Calculated properties

Within r2SCAN + defect scattering theory, dizirconium silicide [I4/mcm, #140] (remark: not checked against measurements; this defect holds the excess only above a site fraction of about 7e-05 at 400 °C) is found to have a residual resistivity per at.% excess Zr in the dilute limit, with Zr_Si antisite defects of 78.9 μΩ cm.

Within RPBE + defect scattering theory, zirconium monosilicide [Cmcm, #63] (remark: not checked against measurements; may not be converged with the cell's size) is found to have a ρ_0 per at.% excess Zr (dilute limit, Si vacancies) of 71.4 μΩ cm.